Simulation summary

crystal & symmetry & system & functional & remark & result \\
\hline
Si dangling bond backed by two O and one Si near the SiO2/Si(001) interface (model 2) & - & 0.9 Å into the amorphous SiO2 from interface 1, total charge 0, reaction: Si• + H2O → Si-OH + H & r²SCAN & one path at one site in one model; the bonds that change differ from those named; not checked against measurements & ETS relative to neutral DB + H2O(g) 0.25 eV; energy change from the isolated neutral dangling bond and gaseous H2O to the final state -0.29 eV \\
beta-silicon carbide & - & N diffusing interstitially, path: the lowest for long-range travel, charge +1 & r²SCAN & a change of spin could lower the barrier; not checked against measurements & energy barrier to migration with the cell volume changed hydrostatically by -1.5% 2.678 eV; energy barrier to migration with the cell volume changed hydrostatically by +1.5% 2.738 eV; minimum hopping barrier among orientations at ε_biaxial = -2% in the (001) plane 2.645 eV; minimum hopping barrier among orientations at ε_biaxial = +2% in the (001) plane 2.739 eV; minimum hopping barrier among orientations at ε = -1% under uniaxial stress σ ∥ [110] 2.677 eV; minimum hopping barrier among orientations at ε = +1% under uniaxial stress σ ∥ [110] 2.687 eV \\
reaction Ni(Cp)* + H* → Ni* + CpH* on Ni(111) & - & - & harmonic transition-state theory on optB88-vdW//rev-vdW-DF2 & the same calculation in rev-vdW-DF2 missed its lab check on barriers; a lower path, on which other bonds change too, may exist; only an estimate, as no saddle converged & log10 of the site-normalized forward rate constant in s⁻¹ at unit coverages, 200 °C -2.1; log10 of the site-normalized forward rate constant in s⁻¹ at unit coverages, 300 °C 0.4; log10 of the site-normalized forward rate constant in s⁻¹ at unit coverages, 400 °C 2.1; log10 of the backward rate constant in site⁻¹ s⁻¹ at 300 °C and unit coverages 8.4 \\
B-O hydrolysis step in the dissolution of borosilicate glass by liquid water (cluster model B(OH)2-OSi(OH)3) & - & model with 3 extra explicit waters, reacting associatively in pure water & PBE0-D3(BJ)/SMD//B3LYP-D4 & this method missed its lab check; the change with temperature is unreliable & common logarithm of the transition-state theory (TST) rate per bond per second in pure water at 80 °C 4.4; common logarithm of the transition-state theory (TST) rate per bond per second in pure water at 160 °C 4.2 \\
a-Al2O3 with F coverage of 7.2 nm⁻² & - & C atom (bonded to 3 H and N; one of 2 alike) of intact adsorbed SiMe3(NMe2), surface coverage 0.90 nm⁻² & r2SCAN ΔSCF on r2SCAN+rVV10 geometries & not checked against measurements; one small patch, and a learned potential made the glass; the surface is metastable, as it has a lower form; a bond of the surface opens & C 1s core-level shift (CLS) from the C site with 3 H and one N as nearest neighbors in an isolated DMATMS molecule 0.92 eV; C 1s BE shift (initial-state only, vs. C bound to 3 H and N in TMSDMA gas) 1.79 eV; core-hole screening contribution to the C 1s BE shift with respect to C bonded to 3 H and one N in the free Me3SiNMe2 molecule -0.87 eV \\
gas-phase reaction MoOCl4 + Si(NH2)(OSiH3)3 → MoO(NHSi(OSiH3)3)Cl3 + HCl & - & second reactant: a molecular model of an amino group on oxide; surface modeled: silicon oxynitride & transition-state theory with Eckart tunneling on PBE0-D3(BJ)//ωB97X-D3(BJ) & not checked against measurements & log₁₀[k∞(100 °C)/(cm³ molec⁻¹ s⁻¹)] -19.0; log₁₀[k∞(200 °C)/(cm³ molec⁻¹ s⁻¹)] -18.6; log₁₀[k∞(300 °C)/(cm³ molec⁻¹ s⁻¹)] -18.3; log₁₀[k∞(400 °C)/(cm³ molec⁻¹ s⁻¹)] -18.1 \\
anatase titanium dioxide & - & pair made of F substituting for O and Mg substituting for Ti (FO–MgTi), most stable geometry for each charge state & HSE06 & not checked against measurements & change in defect formation energy at -1.5% volumetric strain under hydrostatic deformation, charge state -1, Fermi level at the VBM 73 meV; strain-induced shift in formation energy under -2% in-plane biaxial strain on (001), q = -1, EF = E_VBM 273 meV; ΔE_form (-1% strain, uniaxial stress ∥ [100], q = -1, EF at VBM, most stable orientation) 39 meV \\
gaseous Al(iPr)⁺ & - & doublet, cation of: isopropylaluminium & ωB97X-D3(BJ) & - & net Hirshfeld charge on the Al atom 0.73 e; net charge on the isopropyl ligand from Hirshfeld population analysis 0.27 e; Hirshfeld spin density on Al 0.45; Hirshfeld spin population on the isopropyl ligand 0.55 \\
zirconium & #194 & I1 stacking fault on (0001), compressed by 3% perpendicular to the plane, with the work term for that constant stress included & RPBE on r2SCAN geometries & not checked against measurements & fault energy per unit area 164 mJ/m² \\
isolated neutral Cr–Ta atom pair & - & lowest electronic state found, relative to the separated-atom limit & scalar-relativistic Hartree-Fock & not checked against measurements & energy relative to the separated atoms at R = 0.3 Å 9699.3 eV; energy relative to the separated atoms at R = 0.35 Å 6453.6 eV; energy relative to the separated atoms at R = 0.4 Å 4382.0 eV; energy relative to the separated atoms at R = 0.45 Å 3044.5 eV; energy relative to the separated atoms at R = 0.5 Å 2171.8 eV; energy relative to the separated atoms at R = 0.6 Å 1175.6 eV \\
wurtzite Al0.75Sc0.25N with 12.5% B on the cation sublattice & - & zero stress, single Al30Sc12B6N48 SQS, monodomain state & r²SCAN & the same calculation in r2SCAN+rVV10 missed its lab check & d33 18.6 pm/V; d31 -6.6 pm/V; d15 -1.9 pm/V; effective piezoelectric coefficient d33,f of a clamped film along c 11.47 pm/V \\
diamond-cubic Ge & Fd-3m & interstitial Ni, neutral & r2SCAN + T-matrix and Boltzmann transport & this method missed its lab check; rough, as an atom is too loosely held to be harmonic & defect concentration for a 10% reduction in lattice thermal conductivity at 300 K 1.5e+19 per cm³; defect concentration for a 50% reduction in lattice thermal conductivity at 300 K 3.5e+20 per cm³ \\
atomic F adsorbed on Rh(111) & - & - & rev-vdW-DF2 & - & ΔZPVE on adsorption 0.03 eV; Bader charge on the adsorbate (net) -0.61 e; ΔΦ upon adsorption (1 adsorbate per 1.01 nm²) 0.17 eV; upper end of the adsorbate's harmonic vibrational spectrum 325 cm-1 \\
surface reaction NH3_ads → NH2_ads + H_ads on Ru(0001) with 5.9 × 10¹⁴ cm⁻² of preadsorbed NH & - & slab cell with a surface area of 1.02 nm² & r2SCAN+rVV10//rev-vdW-DF2 & the same calculation in rev-vdW-DF2 missed its lab check on clean surfaces' barriers & barrier height from the adsorbed reactant to the transition state 1.25 eV; coverage-induced shift of the transition-state energy from its clean-surface value, both relative to the gas phase 0.24 eV \\
Al2O3 on arsenic-terminated (001) GaAs & - & Al atom (bonded to 6 O at 1.84 to 2.03 Å; 6.1 Å into the amorphous Al2O3 from the interface) in a stack & r2SCAN ΔSCF on HSE06 geometries & atoms' shifts narrowly missed their lab check; one small model of the interface; the frozen core made Al's shifts 12% off in test molecules & Al 2p binding energy shift relative to the average inside the amorphous Al2O3 0.00 eV \\
second transition state in the aqueous cleavage of the Si-H bond of Si(SiH3)2F-H (a cluster model of silicon) by OH⁻ & - & 3 further explicit waters, etchant at 1 mol/L, associative path; at this point: Si-H breaks and 2 H transfers & B3LYP-D4/C-PCM & - & distance between the central Si and the leaving H 2.103 Å; imag. freq. (abs. value) 874 cm-1 \\
Cl-covered Al(110) at a coverage of 6.7 Cl atoms/nm², starting from the clean surface & - & reaction Cl(g) → Cl(surface), 0.90 nm² slab cell & rev-vdW-DF2//r2SCAN+rVV10 & r2SCAN+rVV10 missed its lab check & mean reaction energy between zero coverage and this coverage -3.70 eV \\
hydrogenated amorphous silicon carbide (a-SiC:H, 42 at.% H, Si40C44H60 cell) & - & one NO molecule, one amorphous cell, at the diffusion path's bottleneck, nearest atom 1.61 Å from its center in the gas-free matrix, minimum penetrant–matrix distance N–H 1.92 Å & r2SCAN on r2SCAN+rVV10 geometries & not checked against measurements; the glass is a bond-switching model; the search can miss sites where the gas takes an electron or reacts; for the intact gas, which may also react with the glass & overall permeation barrier along the optimal minimum-energy path (MEP) through the glass, referenced to the isolated gas species 1.00 eV; ETS − E_min for diffusion (TS: highest point of the easiest path through the glass, min: lowest-energy site) 0.98 eV \\
aqueous complex formation ([Cd(H2O)7]^2+ + NO3^- = [Cd(NO3)(H2O)5]^+ + 2 H2O) & - & ligand, in any protonation state: nitrate & DLPNO-CCSD(T)/CBS//B3LYP-D4 plus ωB97M-V/SMD solvation with no outer waters & the same calculation in ωB97M-V/SMD missed its lab check; the method's mean absolute error on like measurements is 9.5 log units & log10 of the stability constant at 25 °C 5.1 \\
gas-phase reaction ZrCl3(NHEt) → ZrHCl3 + HN=CHMe & - & - & PBE0-D3(BJ) & - & absolute wavenumber of the transition state's imaginary normal mode 156 cm-1; d(C-H) of the breaking bond in the transition state 2.017 Å; d(Zr-N) of the breaking bond in the transition state 2.283 Å; Zr-H distance of the forming bond at the TS 1.875 Å \\
purple plague & #225 & missing Al atom (VAl) & r2SCAN + dilute-defect thermodynamics with r2SCAN vibrations & this method missed its lab check on diffusion in compounds & log10 ceq (per lattice site) at 400 °C, stoichiometric composition -11.2; log10 of the equilibrium defect concentration per lattice site at 400 °C with 0.2 at.% excess Al -13.6; log10 of the equilibrium defect concentration per lattice site at 400 °C with 0.2 at.% excess Au -8.7 \\
bare Ir(111) & - & surface Ir atom (bonded to H and 9 Ir, and to Si of the adsorbate; 0.2 Å above the adsorbate-free surface's top heavy atom; one of 3 alike) beside reacted SiH3Cl (split into ClSi (on Ir) and 3 × H (on Ir)), coverage 0.98 per nm² & RPBE ΔSCF on r2SCAN+rVV10 geometries & its lab check passed, but had no case like this; other products may be lower & Ir 4f7/2 core-electron binding energy (CEBE) from EF on a scale anchored to one measured line 60.75 eV; EB(Ir 4f7/2) − EB(substrate Ir 4f7/2) -0.06 eV \\
a-Si3N4 surface model with 4.3 NH2 sites and 4.3 NH sites per nm² & - & etch step (*N)SiF3 + H2O(g) → *NH + SiF3(OH)(g) (H2O breaking the last Si-N back bond; once the site has reacted with 2 HF; the site also has a dative bond to *NH2), Si site with initial bond lengths Si–F 1.61, 1.61 and 1.63 Å, Si–N 1.73 and 2.15 Å, cleavage of the 1.73 Å bond, 1.16 nm² surface cell & HSE06-D3(BJ)//r2SCAN+rVV10 with a ωB97M-V cluster correction & not checked against measurements; one patch of a glass that a learned potential made; one site of one small amorphous model; the surface is metastable, as it has a lower form & binding energy of the reactant to the surface (negative if bound) -0.40 eV \\
O vacancy in amorphous In–Zn–O with a cation ratio In:Zn of 2:1 & - & sample #6 (168 atoms), Fermi level at the CBM, relative to ½O2 & HSE06 (relaxed in HSE06) & a learned potential made the glass; not checked against measurements & E_form,min + E_mig (long-range), charge +2 2.54 eV \\
amorphous In-Ga-Zn-O (In:Ga:Zn = 1:4:1) & - & O atom (neighbours Ga at 1.87 Å (which has 5 O), Ga at 1.93 Å (4 O), In at 2.15 Å (6 O); 2.85 Å from the defect) at an O vacancy (charge +1; the missing O was bonded to 1 In, 2 Ga and 1 Zn; nearest metals Ga at 1.8 Å, In at 2.3 Å, Zn at 2.7 Å, Ga at 2.8 Å and Zn at 3.2 Å) & HSE06 on r2SCAN geometries & not checked against measurements; a learned potential made the glass; this form is never the stable one in HSE06 & isotropic hyperfine interaction constant of the ¹⁷O nucleus -76.4 MHz; principal ¹⁷O HFCC (smallest in magnitude) -67.3 MHz; principal value of A(¹⁷O) with the second-largest magnitude -68.3 MHz; principal value of A(¹⁷O) with the largest magnitude -93.7 MHz \\
fcc Cu(111) / one sheet of 2H-TaS2 / fcc Cu(111) junction & - & listed from the bottom up, matched at 12:7:12 surface cells, strained by up to 0.4%, each crystal's close-packed rows turned from the last one's by 11° then 11°, the two leads aligned, taking the sheet's zigzag rows & PBEsol + Landauer transport & the same calculation in r2SCAN missed its lab check on sharp joins of pure metals; an idealized interface & resistance-area product 6.05 fΩ m²; average electron reflection coefficient 87.2 %; conductance per area from the Landauer formula 0.1440 ×10¹⁵ S/m² \\
Mn substituting for Co at the Σ11 (113)[1-10] symmetric tilt grain boundary in fluorite CoSi2 & - & solute coverage 1.07 atoms/nm² & r²SCAN & - & minimum Mn-Si distance 2.31 Å; minimum Mn-Co distance 2.64 Å; expansion normal to the boundary relative to the clean boundary 0.01 Å \\
B-tantala & - & Rh substituting for Ta (RhTa) & DD-RSH-CAM & less sure for a partly filled d or f shell & charge-state transition level (2-/3-) referenced to the VBM 4.70 eV; charge-state transition level (2-/3-) under the CBM 0.96 eV \\
glassy Ga2O3 & - & Ga atom (neighbours O at 1.85, 1.87 and 1.91 Å; nearest metal Ga at 2.93 Å; 1.68 Å from the defect) with the most spin in its sphere at an O vacancy (charge +1; the missing O was bonded to 3 Ga; nearest metals Ga at 1.7 Å, Ga at 2.1 Å, Ga at 2.4 Å, Ga at 2.6 Å and Ga at 3.3 Å) & r²SCAN & a learned potential made the glass; this form is never the stable one in HSE06 & Ns↑ − Ns↓ in the atom's PAW sphere 0.148 electrons; atomic p spin population (PAW sphere) 0.128 electrons; d-projected spin population within the atomic PAW sphere 0.004 electrons \\
perovskite SrTiO3 with 1 Mg and 2 Nb both substituting for Ti per 4 formula units & - & minimum-energy configuration among those sampled, fully optimized, P1 symmetry, a ≤ b ≤ c in pseudocubic notation & r2SCAN+rVV10 & not checked against measurements; functionals disagree on how polar it is; omits the quantum motion that keeps real SrTiO3 non-polar; includes local shifts around the defects & average polar displacement of Ti along a 0.023 Å; polar displacement parallel to b averaged over titanium sites 0.071 Å; avg. Ti polar shift ∥ c 0.081 Å \\
α-cristobalite SiO2(101) with 4.9 single silanols per nm² & - & reaction W(CO)6 → W(CO)5* + CO (neutral ligand's displacement), 1.63 nm² cell & r2SCAN+rVV10 & - & transition-state interatomic distance of the W–O bond made in the reaction 2.66 Å; d(W–C) at the TS (bond cleaved) 2.65 Å; lower bound on ν‡ (imaginary mode, absolute value) 127 cm-1 \\
clean molybdenum (110) surface & - & reaction Mo(cht)(CO)3 → Mo(cht)(CO)2* + CO* (Mo(cht)(CO)3 = tricarbonyl(cycloheptatriene)molybdenum) at a full inhibitor layer of (dimethylamino)trimethylsilane (bound by SiMe3(NMe2) → SiC5H14N* + ½ H2; 2.0 per nm²), less one molecule per cell,, supercell area 1.54 nm², p_gas = 10 Pa & transition-state theory on rev-vdW-DF2//r2SCAN+rVV10 & not checked against measurements; from a constrained structure, not a true saddle; with estimated vibrations & Arrhenius Ea of the reaction from the adsorbed state at 250 °C 0.01 eV; log10 of the rate constant from the adsorbed state in s⁻¹ at 250 °C 13.0; log10 of the backward rate constant (s⁻¹) at 250 °C 11.8; log10 of the forward rate per site in s⁻¹ at 250 °C, ignoring the reverse reaction 4.1 \\